Q: What does LDA give for ZrAuIn (P63mc)?
A: The average DOS within approximately ±0.2 eV of the Fermi level is 0.303 states/eV per atom.

Q: What does OFR2 give for Lu3MgN (#221)?
A: The average DOS within approximately ±0.2 eV of the Fermi level is 1.044 states/eV per atom.

Task: estimate the BEEF-vdW result for HfZr2Pd (P4/mmm).
Answer: average DOS within approximately ±0.2 eV of the Fermi level 0.929 states/eV per atom and avg. Fermi velocity vF 3.140 10⁵ m/s

Task: estimate the rSCAN result for TiZrGe2Sb2 (#99).
Answer: average DOS within approximately ±0.2 eV of the Fermi level 0.380 states/eV per atom

Q: What does HSE12 give for TaScC2 (#166)?
A: The average DOS within approximately ±0.2 eV of the Fermi level is 0.087 states/eV per atom.

Task: estimate the r2SCAN result for Pt2CuAl (Cmmm).
Answer: average DOS within approximately ±0.2 eV of the Fermi level 0.286 states/eV per atom, avg. Fermi velocity vF 7.876 10⁵ m/s and energy difference ΔE with respect to the P4/mmm phase 38.01 meV atom⁻¹

Q: What does SOGGA give for Ni2RuV (#123)?
A: The average DOS within approximately ±0.2 eV of the Fermi level is 0.938 states/eV per atom, the avg. Fermi velocity vF is 2.316 10⁵ m/s, the shear modulus (VRH average) is 133.6 GPa, the VRH Young's modulus is 344.0 GPa, the elastic stiffness constant C11 is 377.3 GPa and the elastic stiffness constant C12 is 239.3 GPa.

Q: What does mBEEF give for SnSi2 (Imma) (at 2 GPa)?
A: The average DOS within approximately ±0.2 eV of the Fermi level is 0.073 states/eV per atom.

Q: What does HSE06 give for Ag5Al3 (P4/mmm)?
A: The average DOS within approximately ±0.2 eV of the Fermi level is 0.217 states/eV per atom.

Task: estimate the mBEEF result for Cu2Ag2CaSrSi4 (#21).
Answer: average DOS within approximately ±0.2 eV of the Fermi level 0.286 states/eV per atom

Q: What does r2SCAN give for AlLa3O (#221) (remark: doubtful)?
A: The average DOS within approximately ±0.2 eV of the Fermi level is 0.595 states/eV per atom.

Q: What does WC give for GaIr2Sc (#225) (under biaxial strain of +1% in the (110) plane)?
A: The average DOS within approximately ±0.2 eV of the Fermi level is 0.123 states/eV per atom.